the In₀.₂₅Ga₀.₇₅As₀.₇₅Sb₀.₂₅/In₀.₂₅Al₀.₆₂₅Ga₀.₁₂₅As₀.₃₇₅Sb₀.₆₂₅ heterojunction grown on InP(001) was studied in HSE06 + SOC, where its electron barrier from the first layer into the second equals 0.804 eV, its hole barrier from the first layer into the second equals -0.0905 eV, its calculated first layer's gap equals 0.534 eV and its calculated second layer's gap equals 1.25 eV. Si0.6875Ge0.3125/Si on Si(110) was studied in HSE06 + SOC, where its electron barrier from the first layer into the second equals -0.0657 eV, its hole barrier from the first layer into the second equals 0.341 eV, its calculated first layer's gap equals 0.848 eV and its calculated second layer's gap equals 1.12 eV. InAs/In0.25Al0.75As0.125Sb0.875 on In0.75Al0.25As(001) was studied in HSE06 + SOC, where its electron barrier from the first layer into the second equals 1.22 eV, its hole barrier from the first layer into the second equals -0.370 eV, its calculated first layer's gap equals 0.316 eV and its calculated second layer's gap equals 1.16 eV. Within HSE06 + SOC, the InAs/Al₀.₆₈₇₅Ga₀.₃₁₂₅As₀.₅Sb₀.₅ heterojunction grown on InP(001) is found to have an electron barrier from the first layer into the second of 1.21 eV, a hole barrier from the first layer into the second of 0.0323 eV, a calculated first layer's gap of 0.319 eV and a calculated second layer's gap of 1.56 eV. Within HSE06 + SOC, the Ge/AlAsP (P content 31.25%) heterojunction grown on GaAs(110) (remark: this method failed a lab check: barrier for electrons) is found to have an electron barrier from the first layer into the second of -0.0850 eV. Within HSE06 + SOC, the GaAsSb (Sb content 43.75%)/InAlAs (In content 93.75%) heterojunction grown on InP(001) is found to have an electron barrier from the first layer into the second of -0.486 eV, a hole barrier from the first layer into the second of 0.260 eV, a calculated first layer's gap of 0.690 eV and a calculated second layer's gap of 0.465 eV. Within HSE06 + SOC, In0.9375Ga0.0625As/In0.5Al0.25Ga0.25As on In0.625Al0.375As(001) is found to have an electron barrier from the first layer into the second of 0.392 eV, a hole barrier from the first layer into the second of 0.198 eV, a calculated first layer's gap of 0.341 eV and a calculated second layer's gap of 0.932 eV. the SiGe (Ge content 50%)/SiGe (Ge content 34.375%) heterojunction grown on Si₀.₇₅Ge₀.₂₅(001) was studied in HSE06 + SOC, where its electron barrier from the first layer into the second equals -0.0645 eV, its hole barrier from the first layer into the second equals 0.158 eV, its calculated first layer's gap equals 0.902 eV and its calculated second layer's gap equals 0.996 eV. Within HSE06 + SOC, the MgSe/InAlP (In content 62.5%) heterojunction grown on In₀.₃₁₂₅Ga₀.₆₈₇₅As(110) (remark: this method failed a lab check: barrier for electrons) is found to have an electron barrier from the first layer into the second of -0.185 eV. the GaAsSb (Sb content 50%)/InAlAs (In content 25%) heterojunction grown on In₀.₃₁₅Ga₀.₆₈₅As(001) was studied in HSE06 + SOC, where its electron barrier from the first layer into the second equals 0.206 eV, its hole barrier from the first layer into the second equals 0.890 eV, its calculated first layer's gap equals 0.808 eV and its calculated second layer's gap equals 1.90 eV. the InGaSb (In content 12.5%)/In₀.₁₈₇₅Al₀.₄₃₇₅Ga₀.₃₇₅Sb heterojunction grown on GaSb(001) was studied in HSE06 + SOC, where its electron barrier from the first layer into the second equals 0.435 eV, its hole barrier from the first layer into the second equals 0.171 eV, its calculated first layer's gap equals 0.453 eV and its calculated second layer's gap equals 1.06 eV. Within HSE06 + SOC, In0.375Al0.625As0.875Sb0.125/In0.4375Ga0.5625Sb on InAs(110) is found to have an electron barrier from the first layer into the second of 0.358 eV, a hole barrier from the first layer into the second of -0.858 eV and a calculated first layer's gap of 0.822 eV.